DFT results

Compound; Symmetry; Case; lab value; Theory; Remark; Result
Ba3SbO6; R-3, rhombohedral; O_i[0] center, 30 atoms/cell; -; DFT-PBEsol; -; density of states within about 0.4 eV of the Fermi energy 0.544 states/eV per atom
AlYSi; P-62m, hexagonal; (10-10) surface, 18.1 Å thin film; -; r2SCAN+SOC; -; electron work function 3.07 eV
Nb3Ta2TiGe3; R3, rhombohedral; -; -; DFT-r2SCAN; -; highest Gamma-point phonon wavenumber of the calculated cell 281.3 cm-1
MgIrP; P21/c; -; -; DFT-HSE06; -; density of states within about 0.4 eV of the Fermi energy 0.132 states/eV per atom
TaNiGe; Pnma; -; -; PET-OMat-S (machine-learned potential); -; volume 14.3 A^3/atom
Ge6SSeTe4; Pm, monoclinic; Se_Ge[0] center (next to 1 S), relative to the pure elements, supercell of 24 atoms; -; r2SCAN+SOC; doubtful: it includes the strain energy of another functional's geometry; E_form 0.62 eV
YFeIn5; P4/mmm; neutral Y-on-In antisite (12-fold site), 28-atom cell, from the pure elements; -; DFT-r2SCAN; -; E_form 0.08 eV
RhZrMg2; I4/mmm, tetragonal; (100) surface, 4.3 Å thin film; -; DFT-PBEsol; -; electron work function 3.70 eV
TaZrO4; P21/c, monoclinic; (001) surface, 10.5 Å thin film; -; DFT-HSE06; -; theoretical direct band gap 1.129 eV
AlCrF6; P-31c, trigonal; -; -; DFT-r2SCAN; -; max. atomic spin moment ms 2.561 μ_B
GaTa6Sb; Pm-3, cubic; Sc_Ta center, 1/24 substitution; -; DFT-HSE06; doubtful: it includes the strain energy of another functional's geometry; substitution energy 0.25 eV
NiCo2Te4; I41/amd; neutral Ni interstitial, 28-atom cell; -; DFT-HSE06; -; density of states within about 0.4 eV of the Fermi energy 0.284 states/eV per atom
CrMo2W; F-43m, cubic; Cu_Cr center, 1/8 substitution; -; DFT-r2SCAN; doubtful; substitution energy 1.07 eV
Co3Ru3Ta2; Pmm2, orthorhombic; Fe_Co center (site 1 of 2), 1/12 substitution; -; DFT-r2SCAN; doubtful: the cells may be in different spin or electronic states, so their differences needn't come from the stated change; "density of states within about 0.4 eV of the Fermi energy 0.833 states/eV per atom; total magnetization of the cell 20.44 μ_B"
In2Ag2SeTe3; C2, monoclinic; Hg_In center, 1/8 substitution; -; DFT (LDA); -; theoretical energy of the lowest unoccupied state relative to the highest occupied state 0.000 eV
pyrochlore-type Sc2Si2O7; -; -; Sc2Si2O7 (thortveitite, C2/m): refractive index 1.809 (single crystal, at 589 nm, greatest principal value); HSE06+BSE; -; "Eb (lowest direct exciton) 0.940 eV; photon energy of the first optically allowed exciton resonance 4.924 eV; index of refraction at 589 nm (excitons included) 2.004"
Al2B4N3P3; C222; neutral N vacancy (next to 2 B), 48-atom cell, from the pure elements; -; DFT (LDA); doubtful: it includes the strain energy of another functional's geometry; E_form 4.28 eV
V4MgS8; F-43m, cubic; (001) surface, 9.7 Å thin film; -; HISS; doubtful: the cells may be in different spin or electronic states, so their differences needn't come from the stated change; max. atomic spin moment ms 1.718 μ_B
MgSO4; I41/amd, tetragonal; (110) surface, 7.0 Å thin film; -; DFT-r2SCAN; -; VBM depth below vacuum 8.25 eV
IrBaAs2; Cmcm, orthorhombic; (100) surface, 11.5 Å thin film; -; DFT-HSE06; -; electron work function 3.38 eV
MgLaRhGe2; I-4m2; (100) surface, 12.5 Å film; -; DFT-r2SCAN; -; density of states within about 0.2 eV of the Fermi energy 0.527 states/eV per atom
Cu2TaTiGe4; P4mm, tetragonal; V_Ta[0] center, relative to the pure elements, supercell of 32 atoms; -; PET-MAD-S 1.6 (machine-learned potential); -; E_form 1.75 eV
Ba2GeAs2; P21/c; Se substituting for As (site 2 of 2), 1 in 16; -; DFT-r2SCAN; -; "total magnetization of the cell 1 μ_B; max. atomic spin moment ms 0.111 μ_B"
GaNiPdMn; I-4m2, tetragonal; -; -; r2SCAN+rVV10; -; enthalpy of formation -0.47 eV atom⁻¹